Ge(OEt)4 adsorbed on bare Cu(111), coverage 0.67 per nm², intact by r2SCAN+rVV10 (remark: at best metastable, as a reacted form is lower in r2SCAN+rVV10) => minimum O-Cu distance between adsorbate O and surface Cu 2.25 Å, maximum adsorption-induced C–O bond length change 0.025 Å, maximum adsorption-induced Ge–O bond length change 0.022 Å